Computed values

reaction 2 Zn(C2H5)2(g) + WO2Cl2(g) → W(s) + 2 Zn(C2H5)Cl(g) + C2H4(g) + 2 CO(g) + 3 H2(g) by ωB97M-V with measured sublimation enthalpies (remark: this method missed its lab check) => ΔH(298 K) of reaction 1.50 eV
the reaction Mo((CH3)3CN)2(N(CH3)2)2(g) + 4 Si2Cl6(g) → MoSi2(s) + 6 SiCl4(g) + 2 CH3C(CH2)CH3(g) + 2 CH3NCH2(g) + 2 H2(g) + N2(g) by ωB97M(2) with measured sublimation enthalpies and rev-vdW-DF2's formation energy of the solid (remark: the same calculation in ωB97M-V missed its lab check) => ΔH(298 K) of reaction 0.27 eV
reaction Co(EtCp)2(g) + 5 CH3CH(CH3)OH(g) → Co(s) + 5 CH3C(CH3)O(g) + 7 C2H4(g) by ωB97M(2) with measured sublimation enthalpies (remark: the same calculation in ωB97M-V missed its lab check) => ΔH(298 K) of reaction 6.41 eV